{"formula": "a-SiO2 with 2.1 OSiMe3/nm² and 2.1 OH/nm²", "case": "etch step (*O)3Si(OH) + HF(g) + HF(g) → (*O)2SiF(OH) + *OH + HF(g) (HF breaking the Si-O back bond, with a second HF as the proton's relay), initial d(Si-O) = 1.60, 1.61, 1.62, 1.65 Å at the reacting Si, 1.60 Å bond broken, cell area 1.45 nm²", "xc": "RPBE//r2SCAN+rVV10", "remark": "r2SCAN+rVV10 missed its lab check on barriers; a higher saddle may lie on the way; one patch of a glass that a learned potential made; one site of one small amorphous model", "activation barrier relative to the adsorbed reactants [eV]": 1.52, "barrier height relative to the separated reactants [eV]": 1.22, "E(TS) − E(adsorbed products) [eV]": 0.23}